Computed values

PBEsol run on Sn3Ge2Si7 (space group Cm) (remark: doubtful: the average over energy may be far from the value at the Fermi level itself, and can even change the other way) finished: DOS within ~0.4 eV of EF = 0.143 states/eV per atom